Simulation summary

* AgCs2As (Cmcm): r2SCAN+D4 lowest optical phonon at the zone centre (negative if imaginary) 38.47 cm⁻¹, mean electronic relative permittivity 6.231, long-wavelength refractive index (mean over directions) 2.496
* Mn3V (Pm-3m): DFT (LDA) lowest optical phonon at the zone centre (negative if imaginary) 151.9 cm⁻¹
* Pd2Nb (Immm): PET-MAD-S 1.6 (machine-learned potential) lowest optical phonon at the zone centre (negative if imaginary) 135.2 cm⁻¹
* SnPb3SeTe3 (P4/mmm), +1% equibiaxial strain in (001): PET-OMat-S (machine-learned potential) lowest optical phonon at the zone centre (negative if imaginary) -52.61 cm⁻¹
* LaMo2Ge2C (P4/mmm): HSE12s lowest optical phonon at the zone centre (negative if imaginary) 126.6 cm⁻¹
* Ga5In2N4As3 (Cm): DFT-PBEsol lowest optical phonon at the zone centre (negative if imaginary) 53.63 cm⁻¹
* PdAg7 (Fm-3m): DFT-PBEsol lowest optical phonon at the zone centre (negative if imaginary) 80.16 cm⁻¹
* IrNiHf2 (Fm-3m): DFT-PBEsol lowest optical phonon at the zone centre (negative if imaginary) 65.51 cm⁻¹
* SnGaAu2Sr (Imm2): PET-MAD-S 1.6 (machine-learned potential) lowest optical phonon at the zone centre (negative if imaginary) 42.50 cm⁻¹
* MgZrRhIn (F-43m): PET-OMat-S (machine-learned potential) lowest optical phonon at the zone centre (negative if imaginary) 71.31 cm⁻¹
* CaSc2Ni3 (P4/mmm): HSE12s lowest optical phonon at the zone centre (negative if imaginary) 67.98 cm⁻¹
* ordered Ga2.5Al0.5NP2 (P3m1), lattice parameters set to Ga5AlN2As4 values: DFT-r2SCAN lowest optical phonon at the zone centre (negative if imaginary) 52.28 cm⁻¹